Formula; Case; Method; Remark; Net spin on the atom (in its Voronoi cell) [electrons]; Net s spin on the atom (in its PAW sphere) [electrons]; Net p spin on the atom (in its PAW sphere) [electrons]; Net d spin on the atom (in its PAW sphere) [electrons]
Si; substitutional thallium (Tl_Si), charge 0, spin 1/2, about C3v symmetry, nucleus: Tl with 4 Si at 2.52 to 2.64 Å, part of the defect, 2.64 Å from the atom with the most spin; HSE06; probably depends on the cell's size; 0.099; -0.003; 0.061; 0.007